Calculated properties

Within r2SCAN with HSE06 band edges, a carbon-on-nitrogen substitution (C_{N}) in sinoite (Si2ON2) (remark: such peaks were too low in GaN; this method missed its lab check on levels) is found to have a peak emission energy Eem for electron capture at charge 0 (if radiative) of 2.86 eV.